{"formula": "gas-phase ion-pair formation e⁻ + Rh(EtCp)(CO) → Rh(EtCp)⁻ + CO⁺ + e⁻", "xc": "r2SCAN-D4//ωB97X-D3(BJ)", "remark": "not checked against measurements; a ground state's spin is unsure", "0 K thermochemical threshold energy [eV]": 15.48}
{"formula": "LaAl2", "sg": "Fd-3m", "case": "aluminum-on-lanthanum-site plus lanthanum monovacancy pair", "xc": "DFT (PBEsol)", "remark": "not checked against measurements", "pairing energy (La vacancy and Al on La's site, energy cost of separating the pair) [eV]": -0.02}
{"formula": "antipolar orthorhombic HfO2 (space group Pbca) with substitutional silicon at 6.25% of cation sites and charge-uncompensated vacancies at 3.12% of O sites", "case": "relaxed lattice parameters and positions (zero stress), one Hf30Si2O62 SQS, no configurational averaging", "xc": "r2SCAN+rVV10", "remark": "not checked against measurements", "smallest of the three pseudocubic lattice parameters [Å]": 4.969, "intermediate pseudocubic lattice constant [Å]": 5.050, "longest edge of the pseudocubic cell [Å]": 5.197}
{"formula": "wurtzite AlN", "sg": "P63mc", "case": "Ga interstitial migration, path: the lowest for long-range travel within one plane, charge +1", "xc": "DFT (PBEsol)", "remark": "a rival form or path lies close; not checked against measurements", "lowest principal value of the elastic dipole difference, saddle point minus orientation-averaged ground state (positive = expansive) [eV]": -0.6, "second-largest eigenvalue of the migration dipole tensor P_sad − ⟨Pgs⟩, ground state averaged over its orientations, positive sign for dilation [eV]": 2.3, "highest principal value of the activation elastic dipole tensor (saddle point minus orientation-averaged ground state, positive for expansion) [eV]": 5.2}
{"formula": "InGaZnO4 with an amorphous structure", "case": "O atom (neighbours Zn at 1.96 Å (which has 5 O), Zn at 2.01 Å (4 O), In at 2.11 Å (5 O), Ga at 2.18 Å (5 O); 3.49 Å from the defect) at an O vacancy holding one H (charge 0; as H on metal; the missing O was bonded to 2 In, 1 Ga and 1 Zn; nearest metals Ga at 2.1 Å, In at 2.2 Å, Zn at 2.3 Å, In at 2.3 Å and Zn at 3.3 Å)", "xc": "HSE06 on r2SCAN geometries", "remark": "a learned potential made the glass; the structure isn't a minimum in HSE06; it may ionize in a larger cell; this form is never the stable one in HSE06", "s-projected atomic spin population (PAW sphere) [electrons]": 0.009, "p component of the local spin magnetization in the PAW sphere [electrons]": 0.061}
{"formula": "gas-phase ion-pair dissociation e⁻ + TaClBr → TaCl⁺ + Br⁻ + e⁻", "xc": "PBE0-D3(BJ)//ωB97X-D3(BJ)", "remark": "not checked against measurements; a ground state's spin is unsure", "0 K thermochemical threshold energy [eV]": 8.62}
{"formula": "zincblende SiGe", "sg": "F-43m", "case": "complex formed by the O interstitial and the H interstitial, an ordered alloy, charge -1, atom: O with 1 Si at 1.64 Å and 1 Ge at 1.83 Å, part of the defect", "xc": "r2SCAN ΔSCF", "remark": "such values missed their lab check; one k-point can split like atoms by about 0.3 eV", "O 1s binding energy minus that of interstitial oxygen in charge state 0 [eV]": -0.50, "initial-state term of ΔEB(O 1s) (reference: interstitial O, defect charge 0) [eV]": -0.32, "core-hole screening contribution to the O 1s binding-energy shift with respect to the oxygen interstitial with charge 0 [eV]": -0.18}
{"formula": "β-phase Si3N4 (0001) surface with areal densities of 6.0 NH2/nm² and 6.0 NH/nm²", "case": "band of the antisymmetric C-H stretch of CH3 bonded to Si (6 modes per cell) at the reacting site after the step N-H* + SiMe3Cl → N-SiMe3* + HCl, A_cell = 1.5 nm²", "xc": "rev-vdW-DF2", "remark": "not checked against measurements; the product may have lower forms", "infrared intensity I⊥ (per cell, field perpendicular to the surface plane) [km/mol]": 35}
{"formula": "an isolated pair of neutral Ag and Pb atoms", "case": "lowest electronic state found, spin-unrestricted", "xc": "scalar-relativistic ωB97M-V", "remark": "unlike r2SCAN's", "net number of unpaired electrons at 0.6 Å": 3}
{"formula": "the reaction SiCl2CH3* → CH3* + SiCl2* on Si-terminated PtSi(011) (axes b < a < c)", "xc": "RPBE//rev-vdW-DF2", "ETS − EIS, with the adsorbed reactant as initial state [eV]": 1.61}
{"formula": "bare W(110) surface", "case": "reaction EtI → C2H4* + I* + H* (in which further bonds part too; EtI = iodoethane), 10 Pa gas pressure, 1.13 nm² cell", "xc": "transition-state theory on rev-vdW-DF2//r2SCAN+rVV10", "remark": "this method missed its lab check on sticking probabilities; a structure isn't fully relaxed; other bonds change too", "log10 of the net rate per site in s⁻¹ at 150 °C, for this reaction in the absence of competing ones": 4.3, "log10 of the net rate per site in s⁻¹ at 250 °C, for this reaction in the absence of competing ones": 4.3, "log10 of the net rate per site in s⁻¹ at 350 °C, for this reaction in the absence of competing ones": 4.2, "log10 of the net rate per site in s⁻¹ at 450 °C, for this reaction in the absence of competing ones": 4.2}
{"formula": "a single Mo adatom on Cu(111) with Ir in a quarter of its top layer", "xc": "r2SCAN+rVV10", "remark": "this method missed its lab check on metal adatoms; the added element's arrangement is assumed; one such structure, met by chance", "adsorption energy of the atom from vacuum, after it has incorporated into or reconstructed the surface [eV]": -3.451}
{"formula": "gas-phase dissociative ionization e⁻ + SnH3(vinyl) → SnH2(vinyl) + H⁺ + 2 e⁻", "xc": "ωB97M-V//ωB97X-D3(BJ)", "remark": "not checked against measurements", "0 K thermochemical threshold energy [eV]": 16.64}
{"formula": "GaP(001) 2×2 surface under H coverage", "case": "reaction GaCH3(g) + H* → GaH(CH3)* (insertion in a surface bond) at a surface P atom, one H per dimer, 1.18 nm² cell", "xc": "r2SCAN+rVV10", "remark": "not checked against measurements", "Ea from the adsorbed state [eV]": 0.53, "energy of the transition state above the separated reactants [eV]": -0.36, "ΔE‡_rev [eV]": 1.45}
{"formula": "hydrogen transfer from adsorbed Ta(CH3O)3(NH) to the N-terminated ε-TaN(10-11) surface to form adsorbed Ta(CH3O)3N", "xc": "harmonic transition-state theory on rev-vdW-DF2", "remark": "this method missed its lab check on barriers", "lg(k_fwd/s⁻¹) at 200 °C": 7.1, "lg(k_fwd/s⁻¹) at 300 °C": 8.2, "lg(k_fwd/s⁻¹) at 400 °C": 9.0, "log10 kb (s⁻¹ per site, unit coverages) at 300 °C": -1.3}
{"formula": "P21/c monoclinic phase of Hf0.5Zr0.5O2 with Sr dopants at 3.12% of cation sites and charge-neutralizing O vacancies at 1.56% of sites", "case": "-3% biaxial strain relative to the polar phase's (001) plane, lowest-energy orientation for this phase, one Zr16Hf15SrO63 SQS cell", "xc": "r2SCAN+rVV10", "remark": "not checked against measurements", "smallest of the three pseudocubic lattice parameters [Å]": 4.895, "intermediate pseudocubic lattice constant [Å]": 5.104, "longest edge of the pseudocubic cell [Å]": 5.404}
{"formula": "4H-SiC", "sg": "P63mc", "case": "H interstitial, 4H polytype, charge state -1", "xc": "r2SCAN + T-matrix", "remark": "not checked against measurements; the defect's scattering is probably a little low; a weak resonance can come from the cell's size", "resonance frequency for phonon scattering [THz]": 7.0}
{"formula": "Al(Me-amd)Cl adsorbed on Al/Sc-terminated Al3Sc(111)", "case": "Me-amd: N,N'-dimethylacetamidinate", "xc": "rev-vdW-DF2", "d_min(Al_ads-Al_surf) [Å]": 2.72, "shortest Al-Sc distance (adsorbate Al, surface Sc) [Å]": 2.99, "shortest Cl-Sc distance (adsorbate Cl, surface Sc) [Å]": 2.69, "Al–N bond distance in the adsorbate [Å]": 1.93, "maximum C–N bond distance in the adsorbate [Å]": 1.45, "Al–C bond distance in the adsorbate [Å]": 2.34}
{"formula": "indium gallium oxide (amorphous, 1 In per 5 Ga)", "case": "O atom (bonded to 1 In and 2 Ga; 3.34 Å from the defect) at an O vacancy (charge +2; the missing O was bonded to 3 Ga; nearest metals Ga at 2.1 Å, Ga at 2.6 Å, Ga at 2.7 Å, Ga at 3.1 Å and Ga at 3.4 Å)", "xc": "r2SCAN meta-GGA", "remark": "not checked against measurements; a learned potential made the glass; includes a lasting rearrangement of the glass; without the cell's charged background, about 0.2 eV higher per unit of positive charge; with the core hole its sign may differ", "ΔEB(O 1s, initial state) with respect to the pristine-film O average [eV]": -0.42, "change in the atom's initial-state O 1s binding energy on introducing the defect [eV]": -0.10}
{"formula": "gas-phase dissociative ionization e⁻ + Si(OMe)2 → Si(OMe) + OCH3⁺ (rearranged) + 2 e⁻", "xc": "r2SCAN-D4//ωB97X-D3(BJ)", "remark": "not checked against measurements", "0 K thermochemical threshold energy [eV]": 11.96}
{"formula": "gaseous MoMeF2⁻", "case": "quintet, anion of: difluoro(methyl)molybdenum", "xc": "B2GP-PLYP-D3(BJ)//ωB97X-D3(BJ)", "spin-state splitting E_triplet − E_quintet (no ZPE) [eV]": 0.27}
{"formula": "an O vacancy with added 2 H near the interface of amorphous SiO2 on amorphous InGaZnO4 (model 2)", "case": "0.4 Å into the amorphous SiO2 from interface 1", "xc": "HSE06 hybrid DFT", "remark": "one site in one model; includes a wider rearrangement of the stack; not checked against measurements", "binding energy of 2 H relative to free atoms (positive = bound), in charge state +2 before and after [eV]": 7.11, "binding energy of 2 H relative to free atoms (positive = bound), in charge state 0 before and after [eV]": 4.43, "passivation energy gain relative to 2 free H atoms (positive = bound), for the Fermi level at EC in a-InGaZnO4 [eV]": 4.96}
{"formula": "one Ta atom on free-standing single-layer h-BN from which one hexagonal ring of six atoms is removed", "case": "at its final position after adsorption", "xc": "r2SCAN+rVV10", "Bader charge on the Ta atom [e]": 1.31, "Hirshfeld magnetic moment of Ta [μB]": 2.12, "M_tot [μB]": 3, "minimum Ta–N separation [Å]": 2.04, "minimum Ta–B separation [Å]": 2.31}
{"formula": "gas-phase electron-impact dissociative ionization AlS + e⁻ → S⁺ + Al + 2e⁻", "xc": "PBE0-D3(BJ)//ωB97X-D3(BJ)", "remark": "not checked against measurements", "0 K thermochemical threshold energy [eV]": 14.59}
{"formula": "indium zinc oxide (amorphous, 1 In per 3 Zn)", "case": "In atom (with a share of the trapped electrons; neighbours O at 2.09, 2.22, 2.25 and 2.47 Å; nearest metal Zn at 2.91 Å; 3.88 Å from the defect) at an O vacancy holding one H (charge -1; as H on metal; the missing O was bonded to 1 In and 3 Zn; nearest metals Zn at 2.0 Å, Zn at 2.1 Å, Zn at 2.4 Å, In at 2.5 Å and Zn at 3.1 Å)", "xc": "r2SCAN ΔSCF", "remark": "not checked against measurements; a learned potential made the glass; it may ionize in a larger cell; metals trap two of the electrons, and in HSE06 such forms are almost never as stable as charge +1; includes a lasting rearrangement of the glass; without the cell's charged background, about 0.2 eV higher per unit of positive charge", "XPS chemical shift ΔEb of the In 3d level relative to its mean in the defect-free film [eV]": -0.68}
{"formula": "ZrSiO4", "sg": "I41/amd", "case": "vacancy of Zr, charge -3, spin 1/2, about Cs symmetry, nucleus: Zr with 8 O at 2.13 to 2.28 Å, 4.59 Å from the atom with the most spin", "xc": "HSE06 hybrid DFT", "remark": "this charge is never the stable one; the state is in doubt; the isotropic part lacks core polarization", "b(⁹¹Zr) (axial hf coupling, A∥ = a + 2b) [MHz]": -0.03}
{"formula": "the gas-phase dissociation AlBr3(py) → AlBr3 + pyridine", "case": "py: pyridine", "xc": "ωB97M-V//ωB97X-D3(BJ)", "remark": "not checked against measurements", "dissociation energy at 0 K [eV]": 1.71}
{"formula": "bare TiN(100)", "case": "reaction Ru(EtCp)2 → C14H17Ru* + H* (by C-H scission, on the surface's metal atoms; Ru(EtCp)2 = bis(ethylcyclopentadienyl)ruthenium) at a full inhibitor layer of methanethiol (bound by MeSH → CH3S* + ½ H2; 6.2 per nm²), less one molecule per cell,, 1.78 nm² cell", "xc": "r2SCAN+rVV10", "remark": "not checked against measurements", "reaction energy from the separated reactants to the adsorbed products [eV]": 1.32}
{"formula": "self-standing CeO2(111) film of 5 cationic layers derived from the bulk Fm-3m fluorite structure", "case": "zero adsorbate coverage", "xc": "one-shot HSE06 on r2SCAN+rVV10 orbitals and geometries", "remark": "not checked against measurements; the k-mesh can miss a band edge", "mean IE of the two faces [eV]": 7.16}
{"formula": "the reaction IrH* + H* → Ir* + H2* on Al/Ir-terminated IrAl(110)", "xc": "harmonic transition-state theory on r2SCAN+rVV10//rev-vdW-DF2", "remark": "the same calculation in rev-vdW-DF2 missed its lab check on barriers; no saddle was found on the path", "log10 of the forward rate constant in s⁻¹ at 200 °C, per site at unit coverages": 1.5, "log10 of the forward rate constant in s⁻¹ at 300 °C, per site at unit coverages": 4.2, "log10 of the forward rate constant in s⁻¹ at 400 °C, per site at unit coverages": 6.0, "log10 kb (s⁻¹ per site, unit coverages) at 300 °C": 13.1}
{"formula": "amorphous MoO3 with 4.1 OH/nm² (model of the native oxide on Mo)", "case": "reaction Mo(NtBu)2(NMe2)2 → Mo(NtBu)2(NMe2)* + NMe2* (Mo(NtBu)2(NMe2)2 = bis(tert-butylimido)bis(dimethylamido)molybdenum), slab cell with a surface area of 1.46 nm²", "xc": "HSE06-D3(BJ)//r2SCAN+rVV10", "remark": "r2SCAN+rVV10 missed its lab check on barriers; an electron probably moves on adsorption; from a constrained structure, not a true saddle; one patch of a glass that a learned potential made; the adsorbed molecule is an ion", "activation barrier relative to the adsorbed state [eV]": 1.08}
{"formula": "ring-opening reaction of cyclo[CH(O)CHCHCHCHCH]* to adsorbed CHCHCHCHCHCHO over Rh(111)", "xc": "harmonic transition-state theory on r2SCAN+rVV10//rev-vdW-DF2", "remark": "the same calculation in rev-vdW-DF2 missed its lab check on barriers; the slab's lower magnetic state isn't used", "lg(k_fwd/s⁻¹) at 200 °C": 4.2, "lg(k_fwd/s⁻¹) at 300 °C": 5.9, "lg(k_fwd/s⁻¹) at 400 °C": 7.0, "log10 of the reverse rate constant in s⁻¹ at 300 °C": 3.2}